sulfur-substituted monoclinic HfO2, space group P21/c, with S on 6.25% of anion sites, stress-free, Hf32O60S4 cell by LDA => mean strain-clamped static permittivity, electronic plus ionic 19.5, smallest principal component of the clamped static dielectric tensor 16.4, intermediate principal low-frequency dielectric constant at constant strain, ionic plus electronic 20.0, largest eigenvalue of the static dielectric tensor at fixed strain 22.1
Gd-substituted polar orthorhombic HfO2 with Gd on 12.5% of cation sites and 3.12% of the O sites vacant to compensate it, (111) film at 0% biaxial strain, one quasi-random Hf28Gd4O62 cell by LDA (remark: not checked against measurements) => mean strain-clamped static permittivity, electronic plus ionic 22.7, εzz^S (static, z along the film normal) 22.4, average high-frequency dielectric constant ε∞ 5.03, ε11^S (static, a = long axis) 20.0, εb at fixed strain (static) 23.4, polar-axis (c) static dielectric constant, strain-clamped 24.8